* tetragonal Hf2SnSiO8 (space group No. 119), (001) in-plane biaxial strain of +3%: GW (G0W0 from PBE) calculated smallest direct gap 5.018 eV
* Cs2SiS4 (space group C2/m): GGA-PBEsol volume 30.8 Å³/atom
* tetragonal Pt2CuAl (space group No. 123), (100) in-plane biaxial strain of +0.5%: EAM (force field) volume 14.0 Å³/atom
* triclinic ordered Hf0.25Zr0.75O2 (space group No. 1), (001) in-plane biaxial strain of -1.5%: GGA-PBE energy relative to the unstrained cell 6.607 meV/atom, mean in-plane stress, positive in tension -5.750 GPa
* orthorhombic CsInP2S6 (space group No. 44): mBJ calculated band gap 1.52 eV
* C54-titanium disilicide, ε_biax = +2.25% in the (001) plane, all other strains zero: WC density of states within about 0.2 eV of the Fermi level 0.370 states/eV per atom, energy relative to the unstrained cell 14.72 meV/atom, mean in-plane stress, positive in tension 6.989 GPa
* triclinic V4Mn2Ni3O18 (space group No. 2): PBE+U lattice constant a 4.877 Å, lattice constant b 7.147 Å, lattice constant c 9.025 Å
* trigonal ordered GaTe0.25Se0.75 (space group No. 156), +0.75% uniaxial strain parallel to [1-100]: PBE+D4 hole mass (harmonic mean over directions) 0.124 m_e
* cubic Ni3Zn (space group No. 221): LDA bulk modulus 224 GPa
* monoclinic In2GaP3 (space group No. 8), (001) in-plane biaxial strain of -1.5%: LDA hole mass (harmonic mean over directions) 0.163 m_e, energy relative to the unstrained cell 5.413 meV/atom, mean in-plane stress, positive in tension -2.509 GPa
* tetragonal RhCuAl2 (space group No. 123): GGA-PBEsol formation energy -0.66 eV/atom
* orthorhombic AuCuSn2 (space group No. 58), -1% uniaxial strain parallel to [001]: GGA-PBE longest distance from Au to its first shell of neighbours 2.865 Å, mean transverse strain 0.404 %
* hexagonal GdCo3B2 (space group No. 191), +3% [0001] uniaxial strain, lateral dimensions fixed: GGA-PBEsol magnetic moment 1.15 μB/atom [experiment: unstrained GdCo3B2 (P6/mmm): saturation moment per atom = 1.07 μB]
* monoclinic ZnTeCl (space group No. 11): r2SCAN+rVV10 (remark: doubtful) density of states within about 0.2 eV of the Fermi level 0.138 states/eV per atom
* Cd3S2Se (space group P3m1), +1% uniaxial strain along [0001]: MACE-MPA-0 (machine-learned potential) volume 27.7 Å³/atom
* AuAg3Sn4 (space group Pmma): LDA calculated band gap 0.00 eV
* trigonal MgZnSSe (space group No. 156): CHGNet 0.3.0 (machine-learned potential) volume 23.4 Å³/atom
* α-silicon nitride: LDA hole mass (harmonic mean over directions) 1.371 m_e
* trigonal Pb2SbBr (space group No. 156), (0001) in-plane biaxial strain of +0.75%: PBE0@PBE calculated band gap 1.14 eV
* hexagonal CoAg (space group No. 187): GGA-PBE (remark: without LO-TO splitting) highest zone-center phonon 206 cm-1
* trigonal titanium disulfide (TiS2) (space group No. 164), ε_biax = +2.4% in the (0001) plane, all other strains zero: LDA calculated band gap 0.00 eV [experiment: unstrained TiS2 (C6, P-3m1): optical gap = 0.7 eV (298 K, Ti1+xS2, x near 0)]
* monoclinic La3LiAu2O6 (space group No. 12): GGA-PBEsol formation energy -2.43 eV/atom
* Ba3HfSn2O9 (space group Cmmm): MACE-MPA-0 (machine-learned potential) formation energy -2.73 eV/atom
* ordered MoS1.5Se0.5, two-dimensional structure, fixed Sn2S3Se cell: GGA-PBEsol (remark: doubtful) work function 5.37 eV